DFT results

Task: estimate the HSE06 (partly with r²SCAN force constants) + T-matrix and Boltzmann transport result for palladium replacing magnesium in B1 MgO (neutral, 2 unpaired electrons, 1e20 defects/cm³) (remark: the same calculation in r2SCAN missed its lab check; leaves out scattering by the defect's spin or reorientation).
Answer: lattice thermal conductivity reduction at 300 K 23 % and added lattice thermal resistivity Δ(1/κ<sub>L</sub>) at 300 K 5.6 m K/kW

Q: What does rev-vdW-DF2 give for the reaction Zr(N(CH3)2)2* → Zr(N(CH3)2)* + N(CH3)2* on Al-terminated D023-ZrAl3(110) (remark: this method puts whole depositions too far uphill)?
A: The reaction energy at infinite separation of the adsorbed species is -0.01 eV.

Task: estimate the HSE06-D3(BJ)//r²SCAN+rVV10 result for the ligand transfer O* + PCl3 → O-PCl2* + Cl*, which hands Cl to a top Al atom (originally bonded to 3 O) on clean (0001)-oriented α-Al<sub>2</sub>O<sub>3</sub> slab (1.37 nm² cell) (remark: not checked against measurements; other bonds change too).
Answer: energy change from the separated reactants to the product -4.93 eV

Task: estimate the PBEsol ΔSCF on r²SCAN+rVV10 geometries result for a C atom (in C3H8N; bonded to 2 H, N and C) of reacted Hf(NEtMe)4 (split into C9H24HfN3 (on Mo and O) and C3H8N (on Mo)) on Mo(110) with one threefold-site O atom per two top-layer Mo atoms (2×1 periodicity) (coverage 0.55 per nm²) (remark: not checked against measurements; other products may be lower).
Answer: core-level C 1s binding-energy shift (relative to C bonded to 2 H, N and C in gaseous Hf(NEtMe)4, after adding the adsorbate-free surface's work function) -0.51 eV

Task: estimate the r²SCAN+rVV10//rev-vdW-DF2 result for RuCl2(CO)3 adsorbed on RuAl(110) exposing both Al and Ru atoms (remark: the same calculation in rev-vdW-DF2 missed its lab check on binding energies; the slab's lower magnetic state isn't used).
Answer: harmonic Gibbs free energy of adsorption at 10 Pa and 200 °C -4.05 eV, harmonic Gibbs free energy of adsorption at 10 Pa and 300 °C -3.74 eV and harmonic Gibbs free energy of adsorption at 10 Pa and 400 °C -3.43 eV

Task: estimate the r²SCAN ΔSCF on r²SCAN+rVV10 geometries result for a C atom (in C4H9S; bonded to 2 H and 2 C; one of 2 alike) of reacted BuSH (split into C4H9S (on W) and H (on W)) on bare W(110) (coverage 0.88 per nm²) (remark: not checked against measurements; other products may be lower).
Answer: core-level C 1s binding-energy shift (relative to C bonded to 2 H and 2 C in gaseous BuSH, the higher in binding energy of 2 such, after adding the adsorbate-free surface's work function) -0.95 eV, initial-state part of the C 1s shift (relative to C bonded to 2 H and 2 C in gaseous BuSH, the higher in binding energy of 2 such, after adding the adsorbate-free surface's work function) 1.19 eV and final-state (screening) part of the C 1s shift (relative to C bonded to 2 H and 2 C in gaseous BuSH, the higher in binding energy of 2 such, after adding the adsorbate-free surface's work function) -2.14 eV

Q: What does LDA give for rutile TiO<sub>2</sub> with 2 Sc_Ti and 1 V_O per 16-f.u. cell (lowest arrangement found, stress-free, space group P1, the ideal rutile cell's axes a ≤ b) (remark: the same calculation in r2SCAN+rVV10 missed its lab check; the rutile cell can't hold a distortion that may lower it; the cell is polar, so this may be a frozen ferroelectric's response; undoped rutile TiO2 comes out much too soft)?
A: The soft-mode frequency ω<sub>s</sub> in the a direction is 206 cm^-1 and the relative contribution of the soft mode to the lattice dielectric constant along a is 0.28.

Task: estimate the HSE06 result for a pair made of carbon replacing oxygen and titanium replacing zirconium in monoclinic ZrO<sub>2</sub> (P2<sub>1</sub>/c, monoclinic) (charge -1, spin 1/2, on the O site with 4 Zr at a mean 2.21 Å, about C1 symmetry, nucleus: Ti with 6 O at 1.91 to 2.42 Å and 1 C at 1.99 Å, part of the defect, 1.99 Å from the atom with the most spin) (remark: this charge is never the stable one).
Answer: N↑ − N↓ in the atom's Voronoi cell -0.029 electrons, s-projected spin magnetization within the atom's PAW sphere -0.001 electrons, p-orbital spin population in the atom's PAW sphere -0.001 electrons and d-orbital spin population in the atom's PAW sphere -0.032 electrons

Task: estimate the transition-state theory on RPBE with r²SCAN+rVV10's prefactor result for a single iron atom on the (100) face of copper (remark: the same calculation in r2SCAN+rVV10 missed its lab check on barriers; the prefactor is assumed, and may be tenfold off).
Answer: exchange frequency per pathway with a surface atom at 25 °C 210 s⁻¹, exchange frequency per pathway with a surface atom at 100 °C 25000 s⁻¹, exchange frequency per pathway with a surface atom at 250 °C 5.7e+06 s⁻¹ and exchange frequency per pathway with a surface atom at 400 °C 1.2e+08 s⁻¹

Q: What does HSE06 give for C_i near SiO<sub>2</sub> on polar-face 4H-SiC (model 3) (0.6 Å into the amorphous SiO2 from interface 2, the C face, (000-1), of 4H-SiC against SiO2, bonded to 1 C + 1 O at charge +2, bonded to 1 C + 1 H + 1 O + 1 Si at charge -2) (remark: one site in one model; the defect moves or rebonds away from this site; this method missed its lab check)?
A: The 29Si isotropic hyperfine interaction at the main spin-bearing atom, charge state -1 is -1037.1 MHz.

Task: estimate the B3LYP-D4/C-PCM result for the second transition state in the aqueous oxidation of the Si-Si bond of SiH(OH)-SiH2 in the ring SiH(OH)(SiH2)5 (a cluster model of amorphous silicon) by H2O2 (3 further explicit waters, etchant at 1 mol/L, multistep oxidation; at this point: Si-O forms, Si-Si breaks, O-O breaks and 2 H transfers).
Answer: Si–Si distance to the leaving group 2.468 angstrom and imaginary frequency (absolute value) 267 cm^-1

Q: What does RPBE on r²SCAN geometries give for vacancy-mediated migration of zinc in VN (P-6m2, hexagonal) (on V's site, paired with a vacancy of V, rich limits set by the pure elements or spontaneous vacancies, ignoring other compounds) (remark: the same calculation in r2SCAN missed its lab check; a structure wasn't relaxed in its final electronic state; diffusion in real samples may be far faster)?
A: The E<sub>a</sub> for diffusion, equilibrium c<sub>v</sub>, V-rich is 6.03 eV and the E<sub>a</sub> for diffusion, equilibrium c<sub>v</sub>, N-rich is 4.08 eV.

Task: estimate the r²SCAN result for an extra La atom in amorphous CaMgSi2O6 (charge +2, Fermi level at mid-gap, mean over cells' lowest sites) (remark: not checked against measurements; a learned potential made the glass; charge or spin leaves the guest in some cells).
Answer: solution energy with bulk lanthanum as the reference state -2.84 eV and solution energy (atomic La reference) -6.77 eV

Task: estimate the r²SCAN + Kubo-Greenwood on PBEsol geometries result for fluorine atoms randomly occupying silicon lattice sites in NiSi (Pnma, orthorhombic) (6.2 per 100 lattice sites, or 12% of the Si sites, atoms at rest, averaged over directions) (remark: many defects may have changed form on relaxing; a cell changed shape, which a film might not allow).
Answer: residual electrical resistivity 153 μΩ-cm and residual resistivity per unit defect concentration 24 μΩ cm per % of sites

Q: What does optB86b-vdW on r²SCAN geometries give for palladium replacing tungsten in W<sub>2</sub>N (I4<sub>1</sub>/amd, tetragonal) (remark: not checked against measurements; the host's order may not be its lowest)?
A: The dissolution energy of Pd with elemental bulk Pd and W as reference states is 0.42 eV.

Task: estimate the r²SCAN result for an O vacancy near the Al<sub>2</sub>O<sub>3</sub>/cation-terminated In<sub>0.5</sub>Ga<sub>0.5</sub>As(001) interface (1.0 Å into the amorphous Al2O3 from interface 1, the upper cation-terminated (001) face of In0.5Ga0.5As against Al2O3, total charge 0, reaction: the O vacancy + H2 → 2 H on its cations) (remark: one path at one site in one model; only H's modes are counted; not checked against measurements).
Answer: ZPE correction to E<sub>a</sub>,fwd with ordinary hydrogen (protium) -0.038 eV, zero-point vibrational energy (ZPVE) correction to the forward barrier height, deuterium case -0.027 eV, ZPE(transition state) − ZPE(final state) for hydrogen -0.075 eV, zero-point shift of the backward barrier, ²H -0.053 eV, zero-point energy contribution to ΔE of reaction, with hydrogen 0.036 eV and zero-point vibrational energy (ZPVE) correction to the energy of reaction, deuterium case 0.026 eV